First-principles data

FeZr₇O₁₆ [P1, triclinic] / r²SCAN / largest atomic moment 3.06 μB / magnetisation 0.00 T / lead of parallel spins over the best other order -1 meV per magnetic atom